According to r²SCAN, the (1-21) face of Bi16ZrO19(SO3)7 (P1) (remark: perhaps lowered by a distortion) has a surface energy of 0.42 J/m2. At the r²SCAN level, the (101) surface of RhGe (Pnma) shows a work function of 4.86 eV. According to r²SCAN, the (010) face of Cu2SnSe2S (Cmc21) has a surface energy of 0.32 J/m2. According to r2SCAN+U, a neutral O vacancy in CaFe2Si4O12 (C2) has a change of the net moment by a vacancy of 0.00 μB. According to r²SCAN, MnPt7Sb2 (I4/mmm) has a density of 15.69 g/cm³, an energy above competing phases of 5 meV/atom, a cohesive energy of 5.19 eV/atom and a states at Fermi level of 0.42 per eV per atom. At the r²SCAN level, TaMnPt2 (P4/mmm) shows a mean surface energy of the equilibrium shape of 2.14 J/m², a flatness of the equilibrium shape of 1.14, an elongation of the equilibrium shape of 1, a sphericity of the equilibrium shape of 0.93 and a formation energy of a 5 nm particle of -0.455 eV per atom. At the r²SCAN level, La4Re6O19 (I23) shows a shear modulus of 66 GPa and a Young's modulus of 171 GPa. According to r²SCAN, a single platinum impurity atom in HfTa5C6 (C2/m) has a heat of solution of Pt of 3.40 eV, a heat of solution of Pt at saturation of 4.28 eV and a change of volume by one atom of Pt of 15.4 Å³. At the r²SCAN level, PrInO3 (Pnma) shows a density of 7.28 g/cm³ and an energy above competing phases of -30 meV/atom. At the r2SCAN+rVV10 level, HfCuSiAs (P4/nmm) shows a bulk modulus of 141 GPa. At the r2SCAN+rVV10 level, the (001) surface of Sb3TeS6 (P21/m) shows a surface energy of 0.20 J/m2. According to r²SCAN, AsTeSe (C2/m) (remark: with spin-orbit coupling) has an energy above competing phases of 42 meV/atom. According to r²SCAN, the (111) face of W3Re (Pm-3n) has a surface energy of 3.74 J/m2. According to r2SCAN+rVV10, YInTe2 (R3m) has an energy of formation of -1.12 eV/atom. According to r²SCAN, YIrO4 (P2/c) has a density of 7.67 g/cm³, an energy above competing phases of 81 meV/atom, a cohesive energy of 5.80 eV/atom and a states at Fermi level of 0.20 per eV per atom. According to r²SCAN, interstitial Ne in PbZrO3 (Pbam) (remark: with the framework broken) has a binding energy of one added Ne atom of -1.85 eV.